Within r²SCAN+rVV10, vacancy-ordered double perovskite Cs2PtCl6 (Fm-3m) is found to have a pressure derivative of the band gap of -109 meV/GPa, a theoretical ∂Eg/∂(ln V) of 1.76 eV, a theoretical hydrostatic deformation potential of the lowest direct gap (dE/d ln V) of 1.76 eV and a bulk modulus of 16.1 GPa.

tetragonal HfCu₄Si₂ (P4₂/mnm) was studied in DFT (r2SCAN), where its DOS(EF) equals 0.32 per eV per atom.

Within r²SCAN+U, triclinic Rb₂CuCr₄O₁₄·2H₂O (P-1) is found to have a main component Vzz of the EFG tensor at Rb of -2.16 ×10²¹ V/m², a ηQ(Rb) of 0.93, a Rb NQCC (absolute value) of 6.97 MHz, a highest ν_NQR(Rb) of 3.96 MHz, a main component Vzz of the EFG tensor at Cu of -19.2 ×10²¹ V/m² and a ηQ(Cu) of 0.36.

monoclinic Ca₃Au₄Ge₂ (C2/m) was studied in DFT (r2SCAN), where its main component Vzz of the EFG tensor at Ge equals 11.6 ×10²¹ V/m², its ηQ(Ge) equals 0.24, its Ge NQCC (absolute value) equals 54.9 MHz and its highest ν_NQR(Ge) equals 9.11 MHz.

K2BaSb2O7 (I4/mmm) was studied in DFT (r2SCAN), where its shortest Sb–O distance equals 1.88 Å, its shortest K–O distance equals 2.65 Å and its shortest Ba–O distance equals 2.78 Å.

tetragonal Cu₂BeBr₄ (I-42m) was studied in DFT (r2SCAN), where its volume equals 23.8 Å³ per atom.

cubic CoNi₇ (Fm-3m) was studied in DFT (r2SCAN), where its spectral reflectance R(λ) at 450 nm equals 65 %, its spectral reflectance R(λ) at 550 nm equals 66 %, its spectral reflectance R(λ) at 633 nm equals 69 % and its spectral reflectance R(λ) at 650 nm equals 69 %.

Within DFT (r2SCAN), monoclinic NbVCo₂Si₂ (Pm) is found to have a volume of 13.8 Å³ per atom.

Within DFT (r2SCAN), the 121Sb nuclear gamma resonance (NGR) spectrum of trigonal NiSb₂O₆ (P321) is found to have a mean isomer shift δ with respect to InSb of 8.01 mm/s.

rhombohedral Zr₂CP (R-3m) was studied in DFT (r2SCAN), where its ratio of absorption cross-section to particle volume for a small sphere suspended in water at wavelengths of 400 to 700 nm equals 12 μm²/μm³ and its ratio of absorption cross-section to particle volume for a small sphere suspended in water at wavelengths of 700 to 1350 nm equals 9.0 μm²/μm³.

tetragonal Rb₂NaHfOF₅ (I4mm) was studied in DFT (r2SCAN), where its energy above the ground-state hull equals 17 meV atom⁻¹, its E_coh equals 5.00 eV/atom, its ρ equals 4.91 g/cm³ and its formation energy with SOC equals -3.384 eV/atom.

Within r²SCAN+rVV10, monoclinic C₇H₄N₂O₂S₂ (P2₁/c) is found to have an electron DOS effective mass of 8.4 m₀, a NC (300 K) of 6.1e+20 per cm³, a spacing of the two lowest CBs of 0.00 eV, a hole mass of 21 m₀, a DOS effective mass m*_DOS (holes) of 14 m₀ and an effective density of states in the valence band at 300 K of 1.4e+21 per cm³.